Computed values

CdInGaS4 in #160
functional: derived from a calculation of effective masses (r²SCAN on HSE06+D3's structure, without spin-orbit coupling)
mean electron mass within the layers in r2SCAN: 0.18 mₑ